Al5Mo in R-3c, no. 167, substitutional Fe on the Al site (Fe_Al) (next to 9 Al and 3 Mo), doped with 10% iron by HSE06 hybrid DFT => density of states N(E) averaged over approximately EF ± 0.4 eV 0.214 states/eV per atom, spin polarisation of the electronic states near the Fermi level -37.18 %, net spin magnetization integrated over the cell 3.837 Bohr magnetons, maximum spin magnetic moment on a single atom 3.192 Bohr magnetons
TcRb2CsO4 in I-42m, no. 121 by HSE06 hybrid DFT => calculated density 4.346 g/cm^3, mean nearest-neighbor separation 2.206 angstrom, lattice parameter a 6.611 angstrom, lattice parameter c 8.143 angstrom, average distance between Cs and its 4 nearest neighbours 3.058 angstrom, average distance between Rb and its 4 nearest neighbours 2.805 angstrom